{"compound": "electron-induced dipolar dissociation of gaseous TaHF into H⁻ and TaF⁺", "method": "ωB97M-V//ωB97X-D3(BJ)", "remark": "not checked against measurements; a ground state's spin is unsure", "0 K thermochemical threshold energy [eV]": 9.66}
{"compound": "gas-phase dissociative electron attachment e⁻ + InMe2(SH) → InMe2 + SH⁻", "method": "r2SCAN-D4//ωB97X-D3(BJ)", "remark": "not checked against measurements", "0 K thermochemical threshold energy [eV]": 1.10}
{"compound": "gas-phase dissociative ionization e⁻ + Mo(EtCp)(NO) → Mo(NO) + EtCp⁺ + 2 e⁻", "method": "r2SCAN-D4//ωB97X-D3(BJ)", "remark": "not checked against measurements; a ground state's spin is unsure", "0 K thermochemical threshold energy [eV]": 11.15}
{"compound": "gas-phase dissociative ionization e⁻ + ScCl2(NHMe) → ScCl2⁺ + NHMe + 2 e⁻", "method": "B2GP-PLYP-D3(BJ)//ωB97X-D3(BJ)", "remark": "not checked against measurements", "0 K thermochemical threshold energy [eV]": 11.30}
{"compound": "electron-induced dipolar dissociation of gaseous AsClBr2 into Br⁻ and AsClBr⁺", "method": "r2SCAN-D4//ωB97X-D3(BJ)", "remark": "not checked against measurements", "0 K thermochemical threshold energy [eV]": 7.81}
{"compound": "the gas-phase dissociative ionization e⁻ + NiCl2(SMe2) → NiCl2⁺ + Me2S + 2 e⁻", "method": "r2SCAN-D4//ωB97X-D3(BJ)", "remark": "not checked against measurements; a ground state's spin is unsure", "0 K thermochemical threshold energy [eV]": 12.53}
{"compound": "gas-phase dissociative electron attachment e⁻ + GeMe2(OH)2 → GeMe(OH)2 + CH3⁻", "method": "CCSD(T)//ωB97X-D3(BJ)", "remark": "not checked against measurements", "0 K thermochemical threshold energy [eV]": 3.44}
{"compound": "dissociative ionization of gas-phase CH3I by electron impact to give CH2I⁺ + H + 2e⁻", "method": "CCSD(T)//ωB97X-D3(BJ)", "0 K thermochemical threshold energy [eV]": 12.53}